crystal, space group, functional, remark, DFT-RPBE ΔΔE_ads(H − O) [eV]
As₂LaPd₄, "P4₂/mnm, tetragonal", RPBE, +0.25 eV on another face, -0.26